Simulation summary

crystal; space group; functional; remark; E_f [eV atom⁻¹]
CoPd2Ge8; P-1, triclinic; HSE06; doubtful: it includes the strain energy of another functional's geometry; -0.01